DFT results

[DFT (r2SCAN)] LaAlO3 (lanthanum aluminate) [Imma]: crystallographic density Dx = 6.513 g/cm³, average nearest-neighbor distance = 2.022 angstrom, unit cell dimension a = 5.360 angstrom, unit cell dimension b = 7.572 angstrom, unit cell dimension c = 5.374 angstrom, mean distance d_avg of the 5 nearest atoms from the La site = 2.564 angstrom; vs measured: LaAlO3 (rhombohedral perovskite, R-3c): density 6.51 g/cm³
[hybrid DFT (HSE06)] LaAuSO2 [P21]: calculated direct gap Eg,dir = 2.556 eV
[DFT (PBEsol)] ordered Pd4Sn0.5Ge0.5 [C2/m]: isotropic aggregate VP = 4.560 km s⁻¹, shear sound speed (polycrystalline) = 2.001 km s⁻¹, Debye characteristic temperature from elastic data = 265.3 K
[DFT (r2SCAN)] LaHfNi2Ge2 [P-3m1], on the lattice of LaTiNi2Ge2: calculated band-gap energy = 0.0 eV